DFT results

pristine am-InGaZnO4 surface, surface In atom (bonded to 3 O; 0.9 Å below the adsorbate-free surface's top heavy atom) beside reacted AlMe2Cl (split into CH3AlCl (on O) and CH3 (on O)), areal coverage of 0.86 per square nanometer | HSE06 ΔSCF on r2SCAN+rVV10 geometries (remark: its lab check passed, but had no case like this; one small patch, and a learned potential made the glass; its calibration, in a metal, may not carry over; other products may be lower) | binding energy Eb of the indium 3d5/2 level with respect to the vacuum level of the surface without adsorbates (calibrated to one measured line): 451.05 eV